Computed values

Ru$_{2}$Si (Pnma), antisite ruthenium on the silicon sublattice
functional: RPBE + dilute-defect thermodynamics
remark: not checked against measurements
effective formation energy at 300 °C in the stoichiometric crystal: 1.00 eV
effective formation energy at 300 °C with 0.2 at.% excess Ru: 0.00 eV
effective formation energy at 300 °C with 0.2 at.% excess Si: 2.01 eV

β-Ga2O3 (C2/m), Pt migration by the interstitial mechanism, path: the lowest for long-range travel along one line, charge 0
functional: HSE06
remark: not checked against measurements
lowest principal value of the elastic dipole difference, saddle point minus orientation-averaged ground state (positive = expansive): -1.1 eV
second-largest eigenvalue of the migration dipole tensor P$_{sad}$ − ⟨P$_{gs}$⟩, ground state averaged over its orientations, positive sign for dilation: 2.0 eV
ΔP$_{max}$, largest principal elastic dipole of the transition state after subtracting the orientation-averaged ground-state dipole (positive for dilatation of the crystal): 7.3 eV

wurtzite GaN (P63mc), vacancy of Ga next to interstitial H, charge +1, spin 3/2, about Cs symmetry, nucleus: Ga with 4 N at 1.93 to 1.94 Å, 1.94 Å from the atom with the most spin, mean of 2 alike, the higher in isotropic coupling's size of 2 such
functional: HSE06
remark: a state with opposed spins is lower; the ground state is unsure
⁶⁹Ga quadrupole coupling constant: 11.3 MHz
EFG asymmetry parameter η: 0.33
∫(ρ↑ − ρ↓) dV over the atom's Voronoi cell: -0.004 electrons
site-projected net spin of s character (PAW sphere): -0.006 electrons
PAW-sphere p spin population of the atom: -0.011 electrons
atomic d spin population ρ$_{d}$ (PAW sphere): 0.010 electrons

2H-MoSe2 (P63/mmc), interstitial Cu, with the pure elements as reservoirs
functional: rev-vdW-DF2 with HSE06 band edges
remark: a lower state may be missing; not checked against measurements
formation energy for E$_{F}$ in the middle of the band gap: 1.22 eV
defect charge state q (E$_{F}$ at midgap): 1 e

B-covered Pt(111) surface (atomic B adlayer), surface cell area 1.29 nm²
functional: r2SCAN+rVV10//rev-vdW-DF2
average formation energy per adsorbate at a coverage of 0.8 nm⁻², relative to gas-phase BH$_{3}$ and H$_{2}$: -2.07 eV
average formation energy per adsorbate at a coverage of 2.3 nm⁻², relative to gas-phase BH$_{3}$ and H$_{2}$: -2.04 eV

the gas-phase reaction GeI2 → GeI + I
functional: a collision-limit estimate on CCSD(T)//PBE0-D3(BJ)
remark: not checked against measurements; spin-orbit coupling is treated only roughly
log10 of the upper limit to the high-pressure-limit rate constant (s⁻¹) at 200 °C: -12.2
log10 of the upper limit to the high-pressure-limit rate constant (s⁻¹) at 300 °C: -7.3
log10 of the upper limit to the high-pressure-limit rate constant (s⁻¹) at 400 °C: -3.9

aqueous cleavage of the Si-O bond of Si(OH)-O at a corner of the prism Si6O9, on the edge between its two triangles, whose other corners bear H (a cluster model of SiO2) by HF with H3O⁺, with 3 extra water molecules treated explicitly, 1 mol L⁻¹ preassembled etchant, via an associative pathway
functional: r2SCAN-D4/SMD//B3LYP-D4
remark: this method missed its lab check
Gibbs free energy of activation ΔG‡ at 25 °C for the greatest climb from the reactants or any previously reached minimum: 67.2 kJ/mol
log10 of the per-bond transition state theory rate in s⁻¹ at 25 °C with 1 M preformed etchant complex: 1.0

Ir (Fm-3m), Co migration by the vacancy mechanism, on Ir's site, paired with a vacancy of Ir
functional: RPBE on r2SCAN geometries
remark: not checked against measurements
migration barrier in all three dimensions: 2.20 eV
highest transition-state energy among the impurity hops, referenced to the ground-state impurity–vacancy complex: 1.33 eV
E$_{b}$(solute–vacancy), with E$_{b}$ > 0 for attraction: -0.04 eV

2×1 reconstruction of the clean Si(001) surface, reaction SbH3(g) → SbH2* + H* (dissociative adsorption; SbH2 goes to the Ge atom and H to the Si atom) at neighbouring atoms of two dimers in one row (bare Si and bare Ge), 2.36 nm² surface cell
functional: r2SCAN+rVV10
remark: not checked against measurements
E(product) − E(separated reactants): -2.24 eV

CH3CN adsorbed on N/Ti-terminated TiN(100)
functional: rev-vdW-DF2
remark: this method missed its lab check
adsorption energy, with more negative values meaning stronger binding: -0.68 eV
ΔE$_{f}$ (vs. CH$_{4}$(g), NH$_{3}$(g), H$_{2}$(g)): 2.72 eV

ScCl$_{3}$···SiCl$_{2}$ reactant complex on the gas-phase insertion pathway to Sc(SiCl$_{3}$)Cl$_{2}$, singlet state
functional: ωB97M-V//ωB97X-D3(BJ)
remark: not checked against measurements
H(298 K) − ΣH(free reactants, 298 K): -119.8 kJ/mol

bare Ru(0001) surface, inhibitor layer of butylphosphonic acid (bound by BuPO3H2 → PC4H10O3* + ½ H2), 1.57 nm² supercell
functional: optB88-vdW//r2SCAN+rVV10
remark: r2SCAN+rVV10 missed its lab check on layers' densities and losses
incremental reaction energy per molecule from 3.8 to 4.4 molecules per nm²: -2.30 eV
incremental reaction energy per molecule from 4.4 to 5.1 molecules per nm²: -1.57 eV
incremental reaction energy per molecule from 5.1 to 5.7 molecules per nm²: -1.11 eV
incremental reaction energy per molecule from 5.7 to 6.3 molecules per nm²: 3.41 eV

the reaction SiH3CH3* → CH3* + SiH3* on Si-terminated IrSi(011) (axes b < a < c)
functional: harmonic transition-state theory on optB88-vdW//rev-vdW-DF2
remark: the same calculation in rev-vdW-DF2 missed its lab check on barriers; it probably has a faster way to split; further bonds break past the saddle
log10 of the forward rate coefficient in s⁻¹ at 200 °C: -4.6
log10 of the forward rate coefficient in s⁻¹ at 300 °C: -1.7
log10 of the forward rate coefficient in s⁻¹ at 400 °C: 0.4
log10 of the site-normalized backward rate constant in s⁻¹ at unit coverages, 300 °C: -12.4
log10 of the reaction probability per gas-surface collision at 300 °C: -13.6

the (001) surface of polar orthorhombic (Pca21) Hf0.5Zr0.5O2, polar axis c, with water at a chemical potential of -1.0 eV from a free molecule's energy at 0 K, lowest termination found, mean of both sides, with H⁺ taken off on the polarization's positive face and H⁺ added on its negative one
functional: r2SCAN+rVV10
remark: not checked against measurements
water coverage: 7.6 H2O per nm²

gas-phase dissociative electron attachment e⁻ + MoOCl(NEtMe) → MoCl(NEtMe)⁻ + O
functional: ωB97M-V//ωB97X-D3(BJ)
remark: not checked against measurements; a ground state's spin is unsure
thermodynamic threshold energy at 0 K: 5.39 eV

P21/c monoclinic phase of Hf$_{0.5}$Zr$_{0.5}$O$_{2}$ with Mg dopants at 3.12% of cation sites and charge-neutralizing O vacancies at 1.56% of sites, in-plane cell vectors of the polar phase's (001) plane scaled by +2% biaxial strain, own orientation of lowest energy, one special quasi-random Zr$_{16}$Hf$_{15}$MgO$_{63}$ cell
functional: HSE06 on r2SCAN+rVV10 geometries
remark: not checked against measurements
calculated band gap (counting any defect levels): 5.4 eV

O$_{2}$Si (P3$_{1}$21), alpha-quartz form, pure shear stress on (01$\bar{1}$1) along [$\bar{1}$2$\bar{1}$$\bar{3}$], cell otherwise relaxed
functional: r2SCAN
remark: the indices depend on the axes' setting, which may be turned 180° about c from the usual one
ΔV/V$_{0}$ at shear strain γ = 1.4%: 0.1 %
ΔV/V$_{0}$ at shear strain γ = 3.5%: 0.2 %
ΔV/V$_{0}$ at shear strain γ = 7%: 0.4 %
ΔV/V$_{0}$ at shear strain γ = 10.5%: 0.5 %
ΔV/V$_{0}$ at shear strain γ = 14%: 0.3 %
ΔV/V$_{0}$ at shear strain γ = 17.5%: -0.5 %

calcium-doped Hf$_{0.5}$Zr$_{0.5}$O$_{2}$ in the polar Pca2_1 phase, Ca on 3.12% of cation sites with compensating V_O on 1.56% of O sites, in-plane cell vectors of the polar phase's (111) plane scaled by -1% biaxial strain, own orientation of lowest energy, one special quasi-random Zr$_{16}$Hf$_{15}$CaO$_{63}$ cell
functional: HSE06 on r2SCAN+rVV10 geometries
remark: not checked against measurements
energy relative to the polar o-phase (Pca2_1) film: 0.0 meV per formula unit

polar orthorhombic (Pca21) HfO2 with Zr on 50% of the cation sites, with the dopants filling adjacent cation planes in turn, normal to the polar phase's a axis, stress-free, Hf16Zr16O64 cell, uniform polarization reversal with oxygen crossing the cation planes, through Pbcm
functional: r2SCAN+rVV10
remark: not checked against measurements
ferroelectric switching barrier: 148.1 meV per formula unit
energy difference between the reversed and initial states at fixed dopant positions: 0.0 meV per formula unit
spontaneous polarization P$_{s}$ (half the switched charge along c): 67.2 μC/cm²

(Ca, O)-codoped zb-AlN (Ca on 4.17% of cation sites, O on 4.17% of anion sites), unstressed, disorder represented by a single Al$_{46}$Ca$_{2}$N$_{46}$O$_{2}$ quasirandom cell
functional: r2SCAN+rVV10
Al effective coordination number: 4.0
average first-shell bond length of Al: 1.892 Å
Ca effective coordination number: 4.0
average first-shell bond length of Ca: 2.206 Å
N effective coordination number: 3.9
average first-shell bond length of N: 1.894 Å

amorphous InGaZnO$_{4}$ generated with a cooling rate of 270 K/ps, O atom (bonded to 2 In, 1 Ga and 1 Zn; 3.74 Å from the defect) at an O vacancy holding one H (charge -1; as H on metal; the missing O was bonded to 1 In, 1 Ga and 2 Zn; nearest metals Zn at 1.7 Å, Zn at 1.8 Å, Ga at 1.8 Å, In at 2.6 Å and Zn at 3.3 Å)
functional: HSE06 on r2SCAN geometries
remark: such values missed their lab check; a learned potential made the glass; it may ionize in a larger cell; metals trap two of the electrons, and in HSE06 such forms are almost never as stable as charge +1
¹⁷O C_Q: 2.96 MHz

tetragonal (P42/nmc) HfO2 with Ca on 3.12% of the cation sites and compensating vacancies on 1.56% of the O sites, clamped to the polar phase's (111) plane at +2% biaxial strain, in its own lowest orientation, one quasi-random Hf31CaO63 cell
functional: r2SCAN
remark: the same calculation in r2SCAN+rVV10 missed its lab check; the tetragonal cell is distorted, and is tetragonal only on average; linear only in small fields
direction-averaged clamped-strain static permittivity: 30.6
static permittivity normal to the film at fixed strain, with its fourfold axis at about 55° to the film's normal: 26.2
minimum principal static dielectric constant (clamped, constant strain): 20.4
ε$_{2}$^S (static, ε$_{1}$^S ≤ ε$_{2}$^S ≤ ε$_{3}$^S, principal values): 31.8
largest principal static dielectric constant at fixed strain: 39.6

Si, iridium at a substitutional site, charge 0, spin 1/2, about C3v symmetry, nucleus: Si with 4 Si at 2.36 Å, 7.79 Å from the atom with the most spin, mean of 3 alike
functional: HSE06
∫(ρ↑ − ρ↓) dV over the atom's Voronoi cell: 0.007 electrons
PAW-sphere p spin population of the atom: 0.003 electrons

OH-covered bixbyite In$_{2}$O$_{3}$(111), bridging OH site density 3.4 per nm², reaction OH* + MeSO3H → O3SMe* + H2O (surface group's replacement), 1.78 nm² surface cell
functional: r2SCAN+rVV10
remark: the saddle covers only a later part of the step
transition-state interatomic distance of the H–O bond made in the reaction: 1.00 Å
transition-state interatomic distance of the In–O bond made in the reaction: 3.68 Å
R(O-H) in the transition-state geometry, bond broken: 1.65 Å
TS bond length of the shorter of the two In–O bonds that are cleaved: 2.58 Å
R(In-O) in the transition-state geometry, longer of the two bonds broken: 2.73 Å
lower bound on the size of the imaginary frequency along the reaction coordinate at the TS: 67 1/cm